DFT results

At the r²SCAN+rVV10 level, (0001)-oriented wurtzite-type Al0.86Sc0.14N between N-terminated MoN(0001) electrodes at zero bias (8 cation monolayers (ML), ordered zigzag-chain arrangement of the rarer cation, NiAs-type MoN lattice-matched to the film by strain, ideal abrupt interfaces, one domain, counting starts at the interface at the tail of P) (remark: not checked against measurements; an electrode reconstructed) shows an average Bader charge of the cations in cation plane 7 of 2.32 e and an average Bader charge of the cations in cation plane 8 of 2.34 e.